Computed values

compound  system  method  result
polar orthorhombic (Pca21) Hf0.5Zr0.5O2 with Y on 12.5% of the cation sites, Ge on 6.25% of the cation sites and compensating vacancies on 3.12% of the O sites  stress-free, one quasi-random Hf13Zr13Y4Ge2O62 cell  r²SCAN+rVV10  mean BEC of Y 3.99 e; mean BEC of Hf 5.16 e; mean BEC of Zr 5.27 e; mean BEC of Ge 3.92 e; mean BEC of O -2.57 e
monoclinic (P21/c) Hf0.5Zr0.5O2 with Y on 6.25% of the cation sites, Gd on 6.25% of the cation sites and compensating vacancies on 3.12% of the O sites  stress-free, one quasi-random Hf14Zr14Y2Gd2O62 cell  r²SCAN+rVV10  mean BEC of Y 3.89 e; mean BEC of Hf 5.12 e; mean BEC of Zr 5.18 e; mean BEC of Gd 4.03 e; mean BEC of O -2.58 e
Pca2₁ ZrO$_{2}$ with Y on 3.12% and V on 3.12% of the cation sites  0 GPa, Zr$_{30}$YVO$_{64}$ quasirandom supercell, single configuration  r²SCAN+rVV10  mean BEC of Y 4.07 e; mean BEC of Zr 5.39 e; mean BEC of V 5.69 e; mean BEC of O -2.68 e
monoclinic P21/c ZrO$_{2}$ with 6.25% cation-site Y doping and 1.56% of O sites vacant for charge compensation  0% biaxial strain relative to the polar phase's (001) plane, lowest-energy orientation for this phase, one Zr$_{30}$Y$_{2}$O$_{63}$ SQS cell  r²SCAN+rVV10  mean BEC of Y 3.93 e; mean BEC of Zr 5.26 e; mean BEC of O -2.63 e
Y/Nb co-doped tetragonal HfO$_{2}$ (P42/nmc) with 3.12% Y and 3.12% Nb on the cation sites  0 GPa, Hf$_{30}$YNbO$_{64}$ quasirandom supercell, single configuration  r²SCAN+rVV10  mean BEC of Y 3.98 e; mean BEC of Hf 5.29 e; mean BEC of Nb 5.96 e; mean BEC of O -2.63 e